DFT results

HfOI2 in R3m, rhombohedral, under 0.5 GPa by HSE06+D3 -> theoretical E_g^dir 1.832 eV
SrTlB2O6 in R-3, rhombohedral by MACE-MPA-0 (machine-learned potential) -> lowest zone-centre optic mode frequency (negative when imaginary) 80.09 cm-1
Au3Cu in Pm-3m, -2% biaxial strain in the (110) plane by DFT (PBEsol) -> energy relative to the unstrained structure 6.711 meV/atom, mean in-plane stress σ_∥ (positive = tensile) -3.469 GPa
CoPd5 intermetallic in P-6m2, hexagonal, under biaxial strain of +0.8% in the (0001) plane by DFT (PBEsol) -> theoretical energy gap 0.00 eV
cobalt aluminum germanide CoAl6Ge2 in P-62c, hexagonal by DFT (r2SCAN) -> theoretical energy gap 0.00 eV
sodium iridium bromide Na2IrBr6 in Fm-3m, cubic by DFT (r2SCAN) -> D(E) averaged from about 0.2 eV below to about 0.2 eV above E_F 0.794 states/eV per atom
MoRh6Ga intermetallic in P4/mmm, tetragonal, uniaxial strain ε = +2.4% along [100] by LDA (VWN) -> D(E) averaged from about 0.2 eV below to about 0.2 eV above E_F 0.713 states/eV per atom
indium gallium selenide In5GaSe6 in Cm, monoclinic, under biaxial strain of -1% in the (001) plane by HSE06+D3 -> theoretical E_g^dir 1.485 eV, energy relative to the unstrained structure 1.660 meV/atom, mean in-plane stress σ_∥ (positive = tensile) -0.921 GPa